DFT results

* La₃TlZn₂ intermetallic (P3̄m1): PET-OMat-S (machine-learned potential) (remark: doubtful: the cell and its end members may not have kept one structure) LaTl–LaZn mixing energy (Pm3̄m endmembers as reference) 21.92 meV atom⁻¹